Formula	Symmetry	System	Theory	Remark	Result
lone Zn adatom on the Ru(0001)-(1×1)-H surface with H at the fcc sites	-	-	rev-vdW-DF2	the same calculation in r2SCAN+rVV10 missed its lab check on barriers	activation energy for adatom hopping along the easiest direction 0.098 eV
wurtzite GaN	P6₃mc, no. 186	point defect Au_Ga, charge +1, 3 unpaired electrons	PBEsol (partly with r2SCAN force constants) + T-matrix	not checked against measurements; the defect's scattering is probably a little low; a charged defect's resonance can depend on the cell's size; leaves out scattering by the defect's spin or reorientation; from a small supercell, whose images affect the defect strongly	frequency of the lowest phonon-scattering resonance, sharp or broad, determined from scattering phase shifts 2.0 THz